At the DFT (PBEsol) level, hafnium-doped rocksalt GaN, dopant site fraction 18.8%, compensating cation-vacancy site fraction 6.25% (stress-free, one quasi-random Ga36Hf9N48 cell) (remark: the same calculation in r2SCAN+rVV10 missed its lab check) shows an energy above the wurtzite phase of 391.0 meV per formula unit.

According to r²SCAN+rVV10, a loss peak (mostly the Si-H stretch of SiH bonded to three Si) in the infrared difference spectrum (after less before, reacting groups only, field normal to the surface, 20 cm-1 line width) of the step SiH3CH3(g) → SiH2CH3* + H* (at two bonded surface atoms (bare Si and bare Si)) on Si(110) with adsorbed H covering the rest of the surface (1.3 nm² cell) (remark: the product may have lower forms) has a harmonic wavenumber of 2162 1/cm.

According to DFT (LDA), rutile TiO2 with 2 Al for Ti and 1 O vacancy in 16 formula units (lowest arrangement found, (101) film strained 50% of the way to the lattice of IrO2, space group Cm, the ideal rutile cell's axes) (remark: not checked against measurements; the rutile cell can't hold a distortion that may lower it; functionals give different space groups; for one orientation of the dopants; undoped rutile TiO2 comes out much too soft; includes local shifts around the defects) has an average a-axis polar displacement of titanium atoms of 0.035 Å, a mean Ti polar displacement along the b axis of 0.033 Å and a mean Ti polar displacement along the c axis of 0.000 Å.

At the r²SCAN+rVV10 level, MoO2Cl2 adsorbed on a full inhibitor layer of acetylacetone (enol) (bound by Hacac + OH* → C5H7O2* + H2O; 3.0 per nm²) on hydroxylated monoclinic ZrO2(-111) with 4.5 bridging OH nm⁻² (1.33 nm² cell) shows a closest approach of the molecule's O to any surface Zr atom of 2.39 Å, a closest approach of the molecule's Mo to any surface O atom of 2.10 Å, a height of the precursor Mo atom above the topmost heavy atom of the undisturbed layer of -1.8 Å and a net QTAIM (Bader) charge of the adsorbed species of -0.21 e.

At the PBEsol (partly with r²SCAN force constants) + T-matrix and Boltzmann transport level, a Ti-on-Sn substitution in tetragonal rutile SnO2 (neutral, 1e20 defects/cm³, averaged over directions) (remark: the same calculation in r2SCAN missed its lab check) shows a relative decrease in lattice thermal conductivity κ_L at 300 K of 10 % and a 1/κ_defective − 1/κ_pristine at 300 K of 3.0 m K/kW.

According to r²SCAN+rVV10, anatase TiO2 with 1 Gd for Ti and 1 Ta for Ti in 8 formula units (lowest arrangement found, stress-free, space group P1) (remark: not checked against measurements; 4f levels left out) has an oxygen character of the valence-band-edge states of 0.97, a Ti character of the CBM of 0.91 and a Ta character of the CBM of 0.06.

According to LAK ΔSCF on r²SCAN geometries, the metal atom (of those within 4 Å) whose 1s level changes most at an O vacancy (charge +2) in a-InGaZnO (In:Ga:Zn = 4:1:1) (remark: not checked against measurements; a learned potential made the glass; without the cell's charged background, about 0.2 eV higher per unit of positive charge; most sites include a lasting rearrangement of the glass) has a site-averaged In 3d CLS (13 In sites, site BE minus mean In BE in the defect-free film) of 0.33 eV, a lowest In 3d chemical shift from the mean indium binding energy in the defect-free film (13 sites where the atom is indium) of -0.68 eV and a ΔBE(In 3d) relative to the In mean in the defect-free film (max of 13 In sites) of 0.80 eV.

At the hybrid DFT (HSE06) level, an Al-on-Zr substitution in ordered Hf0.5Zr0.5O2 [Cmmm, no. 65] (with the pure elements as reservoirs) (remark: a hybrid suits this metal reservoir poorly; not checked against measurements) shows a defect formation enthalpy with the Fermi energy at midgap of 3.14 eV, a favored charge state for the Fermi level at the gap center of -1 e, a defect formation energy ΔH_D,q (q = +3, E_F = E_V) of 3.30 eV, a defect formation energy ΔH_D,q (q = +2, E_F = E_V) of 3.72 eV, a defect formation energy ΔH_D,q (q = +1, E_F = E_V) of 4.34 eV and a defect formation energy ΔH_D,q (q = -1, E_F = E_V) of 5.80 eV.

At the harmonic transition-state theory on r²SCAN+rVV10//rev-vdW-DF2 level, the reaction CH3CH(CH3)NH* → CH3CH(CH3)N* + H* on Ni/Si-terminated NiSi(111) (remark: the same calculation in rev-vdW-DF2 missed its lab check on barriers) shows a log10 of the forward rate constant in s⁻¹ at 200 °C of 6.0, a log10 of the forward rate constant in s⁻¹ at 300 °C of 7.2, a log10 of the forward rate constant in s⁻¹ at 400 °C of 8.0 and a log₁₀(k_−1/s⁻¹), reverse step, per site with θ = 1 for each reacting adsorbate, T = 300 °C of 3.4.

According to BEEF-vdW on rescaled rev-vdW-DF2 geometries, Mo in place of one Cu atom 4.1 Å below the Cu(111) surface (remark: the same calculation in rev-vdW-DF2 missed its lab check on pure metals) has an E_f(Mo_Cu) with respect to solid Mo and Cu of 1.85 eV.

According to DFT (r2SCAN), a Ga atom (bonded to 4 O at 1.83 to 1.87 Å) in amorphous In-Ga-Zn oxide (In:Ga:Zn = 1:3:2) (defect-free, quenched sample 1) (remark: such values missed their lab check; a learned potential made the glass) has a ⁷¹Ga quadrupole coupling C_Q (eQV_zz/h) of 26.4 MHz and an EFG asymmetry parameter η of 0.19.

At the r²SCAN-D4//ωB97X-D3(BJ) level, the gas-phase dissociative ionization e⁻ + SeH(iPr) → Se(iPr)⁺ + H + 2 e⁻ (remark: not checked against measurements) shows an E_th (thermochemical, 0 K) of 11.63 eV.